Computed values

BuSH adsorbed on hydroxylated anatase TiO2(001), with 4.7 terminal OH per nm², molecular adsorbate, areal density 0.78 nm⁻² / r²SCAN+rVV10 (remark: not checked against measurements; the real surface's reconstruction is left out) / adsorption energy, negative when adsorption is favourable: -0.79 eV
Nb(NtBu)(NEt2)3 adsorbed on hydroxylated α-Al2O3(0001), with 15.3 bridging OH per nm², molecular adsorbate, areal density 0.73 nm⁻² / RPBE-D3//r²SCAN+rVV10 (remark: not checked against measurements) / adsorption energy, negative when adsorption is favourable: -1.29 eV
MoOCl₄ on 1 ML fcc-site H preadsorbed on Ru(0001), molecular adsorbate, areal density 0.99 nm⁻² / vdW-DF2 (remark: not checked against measurements) / adsorption energy, negative when adsorption is favourable: -0.84 eV
EtOH adsorbed on α-cristobalite SiO2(101) with 4.9 single silanols per nm², molecular adsorbate, areal density 0.61 nm⁻² / RPBE-D3//r²SCAN+rVV10 (remark: the same calculation in r2SCAN+rVV10 missed its lab check) / adsorption energy, negative when adsorption is favourable: -0.72 eV
MoF6 adsorbed on Mo(110), with half a layer of O in threefold hollows (2×1), coverage 0.89 per nm², intact / vdW-DF2 (remark: not checked against measurements; partly dissociated, with a bond stretched by over 18%; at best metastable, as a reacted form is lower in r2SCAN+rVV10; a bond of the surface opens) / adsorption energy, negative when adsorption is favourable: -1.59 eV
SiMe3Cl adsorbed on Si(111), with one H on each top Si atom, molecular adsorbate, areal density 0.87 nm⁻² / HSE06-D3//r²SCAN+rVV10 (remark: not checked against measurements) / adsorption energy, negative when adsorption is favourable: -0.40 eV
TaF5 adsorbed on bare TiN(100), coverage 0.86 per nm², intact / rev-vdW-DF2 (remark: the same calculation in r2SCAN+rVV10 missed its lab check; counts from the monomer, though the vapour can be largely dimers) / adsorption energy, negative when adsorption is favourable: -3.25 eV
tricarbonyl(1,3-cyclohexadiene)ruthenium adsorbed on β-Si3N4(0001) with 6.0 NH2 and 6.0 NH per nm², coverage 0.67 per nm², intact / HSE06-D3//r²SCAN+rVV10 (remark: not checked against measurements) / adsorption energy, negative when adsorption is favourable: -0.68 eV